Simulation summary

| formula | space group | functional | result |
|---|---|---|---|
| monoclinic lithium gadolinium iodide (Li3GdI6) | C2/m | r²SCAN+U, at the ground state's structure | predicted Ce³⁺ 5d level position below the host CBM 0.55 eV |
| MgTiVO4 | P4122 | DFT-r2SCAN | total magnetic moment per atom 0.00 μB/atom |